rev-vdW-DF2 gives the Fe_W+O_Se complex, two substituents on neighbouring sites, in isolated free-standing monolayer 2H-WSe2 (remark: its spin or shape changed in this method; such values missed their lab check) a (+1/0) CTL above the VBM of 0.24 eV, a (+1/0) CTL below the CBM of 1.36 eV and an ε(+1/0) vs. vacuum of -5.07 eV. LAK on r2SCAN geometries gives a Ga atom (bonded to 4 O; to 5 O without the defect; 3.49 Å from the defect) at an O vacancy (charge +2; the missing O was bonded to 2 In and 2 Ga; nearest metals Ga at 2.1 Å, In at 2.3 Å, Ga at 2.4 Å, In at 2.7 Å and Ga at 3.3 Å) in amorphous InGaZnO_x (In/Ga/Zn molar ratio 2/3/1) (remark: such values missed their lab check; a learned potential made the glass) a ⁷¹Ga quadrupolar coupling constant C_Q of -12.0 MHz. r²SCAN predicts that the C_Si–V_N center in beta-Si3N4 (on the N site with 3 Si neighbours at a mean 1.73 Å, net spin 1 μB at charge +2 and 0 μB at charge +1) (remark: one charge is never the lowest (negative U); one charge would lose its carrier to a band; this method missed its lab check) has a (+2/+1) CTL above the VBM of -0.17 eV and a (+2/+1) CTL below the CBM of 5.15 eV. TASK predicts that an N vacancy in the near-interface region of Si3N4 on polar-face Al0.25Ga0.75N (1.4 Å into the Al0.25Ga0.75N from interface 1, the metal face, (0001), of Al0.25Ga0.75N against Si3N4) (remark: one site in one model; the same calculation in HSE06 missed its lab check) has a (+3/+1) charge transition level above the VBM of Al0.25Ga0.75N of 0.11 eV, a (+1/0) charge transition level above the VBM of Al0.25Ga0.75N of 2.85 eV and a (0/-1) charge transition level above the VBM of Al0.25Ga0.75N of 3.09 eV. r2SCAN+rVV10 gives a free-standing (111) film of 5 cation layers cut from cubic (Fm-3m) ZrO2 (with 2 × (O replaced by 2 F) on each face per 45 Å² cell) (remark: not checked against measurements; the film left that phase as it relaxed, and what it became depends on the search) a mean cation–O bond length for 4-coordinate O at the surface of 2.26 Å and a mean net Bader charge of surface O coordinated to 4 metal atoms of -1.35 e. HSE predicts that an O vacancy with added H near the interface of Al2O3 on cation-terminated In0.5Ga0.5As(001) (0.1 Å into the In0.5Ga0.5As from interface 1, the upper cation-terminated (001) face of In0.5Ga0.5As against Al2O3) (remark: one site in one model; the passivant doesn't stay bonded at the defect) has a total spin magnetisation in charge state 0 of 1 Bohr magnetons, a distance from the H atom to its nearest bonded neighbor, O, in the 0 charge state of 0.974 Å, an IAO charge on the hydrogen atom (q = 0) of 0.36 e and a largest Hirshfeld atomic magnetic moment, on In, in charge state 0 of 0.36 Bohr magnetons. TASK gives the arsenic vacancy near the interface between HfO2 and Ga-terminated GaAs(001) (1.8 Å into the GaAs from interface 1, the upper cation-terminated (001) face of GaAs against HfO2, at a site bonded to 4 Ga) (remark: one site in one model; the defect moves or rebonds away from this site; not converged with the cell's size; the same calculation in HSE06 missed its lab check) a (-1/-3) charge transition level above the VBM of GaAs of 0.85 eV. rev-vdW-DF2 gives SiI2CH3(ads) → SiICH3(ads) + I(ads) on Si-terminated Mo5Si3(110) (remark: this method missed its lab check) an activation energy from the adsorbed reactant of 0.15 eV.